DFT results

compound & system & functional & remark & wavenumber of the stiffest harmonic H mode [cm-1] & Bader charge of H [e] \\
\hline
interstitial H in loosely packed, low-density amorphous InGaZnO$_{4}$ (5.24 g/cm³) & Zn–H–Zn bridge in charge state -1, bonds of 1.66 and 1.75 Å, min. H···O separation 2.79 Å & r2SCAN & a learned potential made the glass; this method's wavenumbers just missed their lab check & 1602 & -0.44 \\